Simulation summary

With r2SCAN+rVV10, we obtain for Sb<sub>3</sub>Te<sub>7</sub> [C2] a mass per unit volume of 6.36 g cm⁻³, an energy relative to the most stable decomposition products of 2 meV/atom and a cohesive energy of 2.69 eV per atom.

With r2SCAN meta-GGA, we obtain for Nb₅CuB₃ [I4/mcm] a mass per unit volume of 7.92 g cm⁻³, an energy relative to the most stable decomposition products of 121 meV/atom, a cohesive energy of 6.55 eV per atom and an electronic density of states at the Fermi level N(E<sub>F</sub>) of 0.54 per eV per atom.

Calculations on BeNiHfS<sub>4</sub> [Pnma] with r2SCAN+rVV10 yield a mass per unit volume of 5.01 g cm⁻³, an energy relative to the most stable decomposition products of 89 meV/atom and a cohesive energy of 5.15 eV per atom.

Calculations on GaTa<sub>3</sub>O<sub>9</sub> [Amm2] (spin polarization neglected) with r2SCAN meta-GGA yield a mass per unit volume of 7.41 g cm⁻³ and a cohesive energy of 6.87 eV per atom.

Calculations on ErZrSbO₅ [P2/c] with r2SCAN+rVV10 yield a mass per unit volume of 6.95 g cm⁻³ and an energy relative to the most stable decomposition products of 29 meV/atom.

Calculations on Ti<sub>7</sub>V<sub>17</sub>O<sub>56</sub> [P-1] with r2SCAN+U yield a mass per unit volume of 2.81 g cm⁻³ and an energy relative to the most stable decomposition products of 1 meV/atom.

With r2SCAN+rVV10, we obtain for ScS<sub>2</sub> [P2<sub>1</sub>/c] a mass per unit volume of 3.46 g cm⁻³, an energy relative to the most stable decomposition products of 140 meV/atom and a cohesive energy of 5.16 eV per atom.

Calculations on NaZnBi<sub>6</sub> [R3m] with r2SCAN meta-GGA yield a mass per unit volume of 8.34 g cm⁻³, an energy relative to the most stable decomposition products of 30 meV/atom, a cohesive energy of 2.11 eV per atom and an electronic density of states at the Fermi level N(E<sub>F</sub>) of 0.12 per eV per atom.